First-principles data

Formula & Symmetry & System & Method & Remark & Result \\
\hline
cubic AcH2 & Fm-3m & - & LDA+SOC & - & DOS within ~0.2 eV of EF 0.301 states/eV per atom; mean Fermi speed 5.649 10⁵ m/s \\
rock-salt TiC & - & - & RPBE & - & DOS within ~0.2 eV of EF 0.150 states/eV per atom; mean Fermi speed 5.736 10⁵ m/s \\
tetragonal Zn4PtSeTe4 & P4mm & - & PW91 & doubtful & DOS within ~0.2 eV of EF 0.369 states/eV per atom \\
NiAs-type SnCu & - & - & LAK & - & DOS within ~0.2 eV of EF 0.285 states/eV per atom; mean Fermi speed 11.84 10⁵ m/s \\
CeZrNi4 & F-43m & +3% uniaxial strain along [111], other dimensions held & LAK & - & DOS within ~0.2 eV of EF 1.333 states/eV per atom \\
BiTaSe4 & - & sheet, +1% uniaxial strain in its plane, at right angles to a shortest lattice vector, other dimensions held & MS2 & - & DOS within ~0.2 eV of EF 0.276 states/eV per atom \\
Hf2InC MAX phase & - & +2.4% [1-100] uniaxial strain & r2SCAN+SOC & - & DOS within ~0.2 eV of EF 0.236 states/eV per atom \\
tetragonal Pt2Si & - & +2.4% biaxial strain parallel to (110) & RPBE & - & DOS within ~0.2 eV of EF 0.262 states/eV per atom; mean Fermi speed 10.31 10⁵ m/s \\
orthorhombic Ag3Cu2NiSn2 & Pmm2 & - & PBEsol & - & DOS within ~0.2 eV of EF 0.344 states/eV per atom \\
trigonal KErH2 & P-3m1 & - & r²SCAN & - & DOS within ~0.2 eV of EF 0.660 states/eV per atom; mean Fermi speed 1.489 10⁵ m/s; spin polarisation of the electronic states near the Fermi level -74.96 %; maximum local spin moment 2.852 μB \\
orthorhombic RuWCN & Pmm2 & - & PBEsol & - & DOS within ~0.2 eV of EF 0.742 states/eV per atom; mean Fermi speed 3.139 10⁵ m/s \\
HfTiCSi & R3m & +4.5% biaxial strain in the (0001) plane, other dimensions held & PBEsol & - & DOS within ~0.2 eV of EF 0.497 states/eV per atom; mean Fermi speed 4.265 10⁵ m/s \\